rev-vdW-DF2 run on HfZr3C3N (space group R3m), +1.6% biaxial strain in the (0001) plane finished: density of states within about 0.2 eV of the Fermi level = 0.157 states/eV per atom
LDA run on rhombohedral HfTi2Cr2N5 (space group R3m) finished: net moment = 0.4 μB per atom
PBE run on orthorhombic KO3Cl (space group Pnma) (remark: doubtful) finished: hole mass (harmonic mean over directions) = 7.466 m_e
PBE run on monoclinic PdNi3Ge4 (space group Pm), -2.4% axial strain along [100] at fixed cross-section finished: density of states within about 0.2 eV of the Fermi level = 0.324 states/eV per atom, energy relative to the unstrained cell = 6.113 meV/atom, uniaxial stress, positive in tension = -5.564 GPa
r2SCAN run on L10 PdHg finished: elastic constant C13 = 120.2 GPa, elastic constant C33 = 152.0 GPa, elastic constant C44 = 50.53 GPa, Poisson's ratio (Hill average) = 0.384, longitudinal speed of sound in a polycrystal = 3.469 km/s, transverse speed of sound in a polycrystal = 1.508 km/s
PBEsol run on rhombohedral Co2NiAg (space group R3m) finished: net moment = 1.0 μB per atom
LDA run on ZrPtS4, atomically thin sheet finished: ionization potential = 6.1 eV
GFN1-xTB (tight binding) run on ZrTiSe4, sheet, +1% biaxial strain in its plane finished: density of states within about 0.2 eV of the Fermi level = 0.582 states/eV per atom, energy relative to the unstrained cell = 1.201 meV/atom, mean in-plane stress, positive in tension = 0.415 N/m
LDA run on 3R β-In2Se3 finished: shear modulus (Hill average) = 22.54 GPa, Young's modulus (Hill average) = 57.83 GPa, elastic constant C11 = 108.4 GPa, elastic constant C12 = 40.17 GPa, elastic constant C13 = 25.67 GPa, elastic constant C33 = 44.86 GPa
PBE run on monoclinic HfZrTi2Si8 (space group Cm), +1% isotropic strain within the (001) plane finished: density of states within about 0.4 eV of the Fermi level = 0.292 states/eV per atom, energy relative to the unstrained cell = 2.894 meV/atom, mean in-plane stress, positive in tension = 2.987 GPa
PBEsol run on beta-Sn (space group I41/amd) finished: density of states within about 0.2 eV of the Fermi level = 0.471 states/eV per atom, mean Fermi velocity = 12.86 10⁵ m/s
PBE run on NaI (space group Fm-3m), +0.5% biaxial strain in the (111) plane finished: hole mass (harmonic mean over directions) = 0.846 m_e, energy relative to the unstrained cell = 0.147 meV/atom, mean in-plane stress, positive in tension = 0.132 GPa